Simulation summary

cryolite-type sodium hexafluoronickelate(III) was studied in r²SCAN+U, where its mass density equals 3.39 g/cm^3 and its energy above the lowest-energy combination of other phases equals -5 meV per atom.
VMnGe [Pmmn] was studied in r²SCAN, where its mass density equals 7.00 g/cm^3, its energy above the lowest-energy combination of other phases equals 52 meV per atom, its crystal binding energy relative to isolated atoms equals 4.18 eV/atom and its density of states at the Fermi level equals 0.56 per eV per atom.
TlHf2Te6 [Amm2] was studied in r²SCAN+rVV10, where its mass density equals 7.99 g/cm^3, its energy above the lowest-energy combination of other phases equals 28 meV per atom, its crystal binding energy relative to isolated atoms equals 4.11 eV/atom and its density of states at the Fermi level equals 0.10 per eV per atom.
LiNbCl3 [R3c] was studied in r²SCAN, where its mass density equals 3.28 g/cm^3, its energy above the lowest-energy combination of other phases equals 217 meV per atom and its crystal binding energy relative to isolated atoms equals 3.88 eV/atom.
Within GGA-PBE, Ba$_2$NaO [Cmme] is found to have a mass density of 2.92 g/cm^3, a crystal binding energy relative to isolated atoms of 3.32 eV/atom and a density of states at the Fermi level of 0.52 per eV per atom.
Within r²SCAN, LaCaF$_5$ [I4$_1$md] is found to have a mass density of 5.01 g/cm^3 and a crystal binding energy relative to isolated atoms of 5.80 eV/atom.
Within GGA-PBE, AlLuSi [Cmcm] is found to have a mass density of 6.85 g/cm^3, an energy above the lowest-energy combination of other phases of -4 meV per atom, a crystal binding energy relative to isolated atoms of 4.64 eV/atom and a density of states at the Fermi level of 0.29 per eV per atom.
Within r²SCAN+rVV10, GaYCs$_2$Br$_6$ [Fm$\bar{3}$m] is found to have a mass density of 4.01 g/cm^3, an energy above the lowest-energy combination of other phases of 60 meV per atom and a crystal binding energy relative to isolated atoms of 3.60 eV/atom.
Within r²SCAN+U, Ni$_8$Cs$_9$O$_{17}$ [Cm] is found to have a mass density of 4.18 g/cm^3 and an energy above the lowest-energy combination of other phases of 17 meV per atom.
KHgSb [P63/mmc] was studied in r²SCAN+rVV10, where its mass density equals 5.99 g/cm^3, its energy above the lowest-energy combination of other phases equals -53 meV per atom, its crystal binding energy relative to isolated atoms equals 1.93 eV/atom and its density of states at the Fermi level equals 0.03 per eV per atom.
U$_3$Ag$_4$O$_{10}$ [Cmmm] was studied in r²SCAN+U, where its mass density equals 7.79 g/cm^3 and its density of states at the Fermi level equals 0.043 per eV per atom.
CrFeAgS$_3$ [Cm] was studied in r²SCAN+rVV10, where its mass density equals 4.74 g/cm^3, its energy above the lowest-energy combination of other phases equals 63 meV per atom and its crystal binding energy relative to isolated atoms equals 4.14 eV/atom.
Within r²SCAN, ZrK$_2$SiO$_5$ [P4/nmm] is found to have a mass density of 3.40 g/cm^3, an energy above the lowest-energy combination of other phases of 108 meV per atom and a crystal binding energy relative to isolated atoms of 5.81 eV/atom.
Be$_{16}$Sc$_6$Ge$_7$ [Fm$\bar{3}$m] was studied in r²SCAN, where its mass density equals 4.15 g/cm^3, its energy above the lowest-energy combination of other phases equals 363 meV per atom, its crystal binding energy relative to isolated atoms equals 3.92 eV/atom and its density of states at the Fermi level equals 0.32 per eV per atom.
Within r²SCAN, CoTeSe [Pmn2$_1$] is found to have a mass density of 7.40 g/cm^3, an energy above the lowest-energy combination of other phases of 10 meV per atom, a crystal binding energy relative to isolated atoms of 3.42 eV/atom and a density of states at the Fermi level of 0.25 per eV per atom.
Ca$_5$SiSb$_2$ [R$\bar{3}$m] was studied in r²SCAN, where its mass density equals 2.99 g/cm^3, its energy above the lowest-energy combination of other phases equals 54 meV per atom and its crystal binding energy relative to isolated atoms equals 3.47 eV/atom.